Crystal	Symmetry	System	Theory	Remark	Result
Cr1 N4 W1 Zr2	C2/m	on the lattice of Zr2TiWN4	PBEsol+DMFT	-	largest lasting moment of a d shell in the paramagnet 2.681 μB; largest instantaneous moment of a d shell 2.934 μB
Sn3Te	I-4	-	PET-OMAD-S (machine-learned potential)	-	shear modulus (Hill average) 7.05 GPa; Young's modulus (Hill average) 20.07 GPa; elastic constant C11 59.16 GPa; elastic constant C12 43.47 GPa; elastic constant C13 33.11 GPa; elastic constant C33 58.65 GPa
Co2 Sb1 Zr1	P6$_3$/mmc	-	PET-OMat-S (machine-learned potential)	-	bulk modulus 158 GPa
Cd8 S1 Se2 Te5	Pmm2	-	LC-ωPBE	doubtful: differences from other cells or methods may come from unequal k-meshes, smearings or other settings	theoretical band gap 5.81 eV
TaSe5	Cmcm	+0.5% biaxial strain in the (100) plane	HSEsol	-	density of states within about 0.4 eV of the Fermi level 0.263 states/eV per atom
Ag1 Co1 Nb5 V1	Pmm2	-	r²SCAN	-	density 8.640 g/cm³; mean distance to the nearest neighbour 2.550 Å; lattice constant a 5.084 Å; lattice constant b 5.103 Å; lattice constant c 5.054 Å; mean distance from the Ag site to its 12 nearest neighbours 2.857 Å
BiTl2FeO6	R3	-	r2SCAN+rVV10	not the ground state	net magnetic moment 0.50 μB/atom
C4H16Cl6N2Pt	Immm	at 4 GPa	HSE06+D3	-	volume 10.7 Å³/atom
O8 Sn2 Ta1 V1	Immm	-	MACE-MPA-0 (machine-learned potential)	-	lowest optical phonon at the zone centre (negative if imaginary) 69.58 cm⁻¹
SnPbMg2Se2Te2	P3m1	-3% biaxial strain in the (0001) plane, other dimensions held	PBEsol	-	hole mass (harmonic mean over directions) 0.529 m_e; median energy of the optical transitions 3.603 eV; energy relative to the unstrained cell 14.93 meV/atom; mean in-plane stress, positive in tension -2.591 GPa
C10H10AuN2Te8	P-1	-	B3PW91	doubtful	theoretical smallest direct gap 0.531 eV
Ag7 In1	Fmmm	-	LDA	doubtful: it includes the strain energy of another functional's geometry	formation energy -0.01 eV/atom
As1 B2 Ga2 In2 Sb5	Pmm2	at 1.5 GPa	PET-OMAD-S (machine-learned potential)	-	volume 24.6 Å³/atom
B2 Dy1 Fe3	P6/mmm	-	PBEsol+DMFT	-	largest lasting moment of a d shell in the paramagnet 0.588 μB; largest instantaneous moment of a d shell 1.792 μB; mass enhancement of the quasiparticles 1.782
In1 P1 Pd2 Zr2	I$\bar{4}$2d	-	PBEsol	-	volume 19.4 Å³/atom
Na1 S4 U1	R$\bar{3}$m	-	HSE06	-	theoretical band gap 0.00 eV
Ga1 In1 Mg1 O4	R3m	-	PET-OMAD-S+D3(BJ) (machine-learned potential)	-	volume 11.5 Å³/atom
Cd1 Pb4 S2 Se3	R$\bar{3}$m	-	PET-OMat-S (machine-learned potential)	-	volume 27.5 Å³/atom
C1 Ti2 Zr1	Cmmm	-	PBEsol	-	formation energy -0.46 eV/atom
Ga2 Ni2 Y1	Fddd	-	r²SCAN	-	density of states within about 0.2 eV of the Fermi level 0.677 states/eV per atom
Ag2 Cr3 S8 Ta1	R$\bar{3}$m	spins 120° order	PBEsol	-	theoretical band gap 0.00 eV
As1 Mn1 Pd5	P4/mmm	-	PET-OMat-S (machine-learned potential)	not the ground state	volume 15.9 Å³/atom
hafnium titanate (HfTiO$_4$)	P4/nmm	on the lattice of HfZrO4	r²SCAN	-	mean distance to the nearest neighbour 2.187 Å; mean distance from the Ti site to its 8 nearest neighbours 2.175 Å
Ca2 Mg1 Te3	Immm	-	r²SCAN	-	theoretical smallest direct gap 2.529 eV